DFT results

| Compound | System | Functional | Remark | Result |
|---|---|---|---|---|
| reaction in which H2O2 in water oxidizes the aluminum–phosphorus bond of the AlP model cluster Al(OH)2(H2O)-PH2 | 3 extra explicit H2O, [etchant] = 1 M, multistep oxidation pathway | PBE0-D3(BJ)/SMD//B3LYP-D4 | this method missed its lab check; B3LYP-D4 and ωB97M-V disagree, so the saddle may be misplaced; the metal has fewer neighbors than in many solids, so may react far more easily than its film; the metal may hold too few waters; ωB97M-V's barriers on metals are below measured ones | overall free-energy barrier ΔG‡ (25 °C, largest climb from the reactants or any earlier minimum) 55.2 kJ mol⁻¹; log10 of the per-bond transition state theory rate in s⁻¹ at 25 °C in 1 M etchant 3.1 |
| fluorinated rutile GeO2(110), with 5.6 terminal F and 5.6 bridging F per nm² | recoil ejection of GeF from the surface, GeF (bridging ligands included) given a 18.0 eV kick normal to and out of the surface, 4 Ge-O, 1 Ge-F and 1 F-Ge bonds to the surface, Ge lying 1.96 Å below the top atom, 1.07 nm² lateral cell, 0 K, one MD run, desorbing fragment = kicked atoms with retained ligands, minus any that broke loose | r2SCAN molecular dynamics | - | F_restore on the departing fragment, t = 8.77 fs 8.50 eV/Å; F_restore on the departing fragment, t = 18.69 fs 6.40 eV/Å; F_restore on the departing fragment, t = 30.06 fs 5.15 eV/Å; F_restore on the departing fragment, t = 42.26 fs 4.65 eV/Å; F_restore on the departing fragment, t = 57.77 fs 4.42 eV/Å; F_restore on the departing fragment, t = 79.45 fs 1.16 eV/Å |
| α-cristobalite SiO2(101) with 4.9 single silanols per nm² | band of the rock of CH3 bonded to Si (the 3rd highest in wavenumber of 3 such; one mode per cell) at the reacting site before the step O-SiMe3* + ZnEt2 → O-ZnEt* + SiMe3Et (earlier: SiMe3(NMe2) binds at O-H and loses NMe2 as HNMe2), 1.6 nm² cell | rev-vdW-DF2 | such values missed their lab check in r2SCAN+rVV10; less sure, as it couples to atoms that were held | harmonic wavenumber 659 cm^-1 |
| monoclinic gallium sesquioxide | (N_O–V_O) defect complex, at O sites with 3 Ga neighbors (average 1.91 Å) and 4 Ga neighbors (average 2.01 Å), spin moment 1 μB in the 0 charge state and 0 μB in the -1 charge state, with the -1 charge state in a metastable structure | DD-r2SCAN | one charge is never the lowest (negative U); such values missed their lab check | energy released on relaxing charge state 0 from the equilibrium geometry of charge state -1 to its own 1.33 eV; Huang–Rhys factor for lattice relaxation after the charge-state change -1 → 0, evaluated in charge state 0 44; effective phonon energy ħΩ in charge state 0, along the 0/-1 configuration coordinate 26 meV; energy released on relaxing charge state -1 from the equilibrium geometry of charge state 0 to its own 1.20 eV; Huang–Rhys factor for lattice relaxation after the charge-state change 0 → -1, evaluated in charge state -1 38; effective phonon energy ħΩ in charge state -1, along the 0/-1 configuration coordinate 26 meV |